* WV₂S₂Se₄ (P3m1), spin-paired calculation: LDA (remark: doubtful: it includes the strain energy of another functional's geometry) energy relative to the ferromagnetically initialized configuration -5.12 meV per V atom
* WV₂O₆ (C2), alternating spin-up and spin-down (110) planes: r2SCAN (remark: doubtful: it includes the strain energy of another functional's geometry) energy relative to the ferromagnetically initialized configuration 90.72 meV per V atom
* HfVSnS6 (P3m1), no spin: rev-vdW-DF2 energy relative to the ferromagnetically initialized configuration 142.8 meV per V atom
* V₂SnO₆ (P3̄1m), alternating spin-up and spin-down (112̄0) planes: TM (remark: doubtful: it includes the strain energy of another functional's geometry) energy relative to the ferromagnetically initialized configuration 1.45 meV per V atom
* Cs2NaVClF5 (I4mm), spins alternating (110) planes: r2SCAN (remark: doubtful: it includes the strain energy of another functional's geometry) energy relative to the ferromagnetically initialized configuration -0.50 meV per V atom
* V₃Pd₇ (C2/m), alternating spin-up and spin-down (010) planes: LDA (remark: doubtful: it includes the strain energy of another functional's geometry) energy relative to the ferromagnetically initialized configuration 13.70 meV per V atom
* VHfS₄ (I4̄), alternating spin-up and spin-down (001) planes: r2SCAN (remark: doubtful: it includes the strain energy of another functional's geometry) energy relative to the ferromagnetically initialized configuration 22.76 meV per V atom
* ZrVSi₂O₇ (C2), spin-paired calculation: PBEsol energy relative to the ferromagnetically initialized configuration 946.7 meV per V atom
* Sc₂V₂AsP₃O₁₆ (Cm), spin-paired calculation: PBEsol energy relative to the ferromagnetically initialized configuration 625.0 meV per V atom
* V₂Pt₂S₆TeSe (P1), spin-paired calculation: rMS-RPBEl (remark: doubtful: it includes the strain energy of another functional's geometry) energy relative to the ferromagnetically initialized configuration 262.8 meV per V atom
* W₂VS₄Se₂ (P3m1), spin-paired calculation: r²SCAN+D3(BJ) (remark: doubtful: it includes the strain energy of another functional's geometry) energy relative to the ferromagnetically initialized configuration 162.2 meV per V atom
* PbVS₃ (Cmc2₁), spin-paired calculation: HSE06 (remark: doubtful: it includes the strain energy of another functional's geometry) energy relative to the ferromagnetically initialized configuration 883.9 meV per V atom
* Zr₂VAl₃ (R3̄m), alternating spin-up and spin-down (101̄1) planes: LDA (remark: doubtful: it includes the strain energy of another functional's geometry) energy relative to the ferromagnetically initialized configuration -0.28 meV per V atom
* Ta₅VPt₂ (P4̄m2), alternating spin-up and spin-down (100) planes: TM (remark: doubtful: it includes the strain energy of another functional's geometry) energy relative to the ferromagnetically initialized configuration 20.93 meV per V atom
* BaVSSe₂ (Amm2), spin-paired calculation: PBEsol energy relative to the ferromagnetically initialized configuration 40.70 meV per V atom
* In₂VF₆ (C2/m), alternating spin-up and spin-down (010) planes: r2SCAN (remark: doubtful: it includes the strain energy of another functional's geometry) energy relative to the ferromagnetically initialized configuration -16.65 meV per V atom
* vanadium(III) bromide (C2/m), alternating spin-up and spin-down (100) planes: r2SCAN (remark: doubtful: it includes the strain energy of another functional's geometry) energy relative to the ferromagnetically initialized configuration -17.75 meV per V atom
* WVSTe₃ (P3m1), spin-paired calculation: LDA (remark: doubtful: it includes the strain energy of another functional's geometry) energy relative to the ferromagnetically initialized configuration -27.62 meV per V atom
* VPt₂S₂Se₄ (P3̄m1), spin-paired calculation: LDA (VWN) (remark: doubtful: it includes the strain energy of another functional's geometry) energy relative to the ferromagnetically initialized configuration 214.1 meV per V atom
* AlVNb2O8 (Cm), spins alternating (001) planes: TM (remark: doubtful: it includes the strain energy of another functional's geometry) energy relative to the ferromagnetically initialized configuration 1.28 meV per V atom
* HfZrVTe₆ (Cm), spin-paired calculation: r2SCAN (remark: doubtful: it includes the strain energy of another functional's geometry) energy relative to the ferromagnetically initialized configuration 520.5 meV per V atom
* MgV₂O₄ (Cmcm), alternating spin-up and spin-down (010) planes: HSE06 (remark: doubtful: it includes the strain energy of another functional's geometry) energy relative to the ferromagnetically initialized configuration -36.24 meV per V atom
* YVOSe2 (C2/m), no spin: r2SCAN (remark: doubtful: it includes the strain energy of another functional's geometry) energy relative to the ferromagnetically initialized configuration 1028 meV per V atom
* vanadium tetrafluoride (P2₁/c), spin-paired calculation: LDA (remark: doubtful: it includes the strain energy of another functional's geometry) energy relative to the ferromagnetically initialized configuration 105.3 meV per V atom